Calculated properties

| compound | theory | remark | penetration barrier through the sheet from the landing site [eV] |
|---|---|---|---|
| single Fe atom on freestanding 1T-TiS2 monolayer with two S vacancies at nearest sites on opposite faces | rev-vdW-DF2 on r²SCAN+rVV10 geometries | not checked against measurements; the empty opening is metastable; a trap on the path costs more to leave | 1.29 |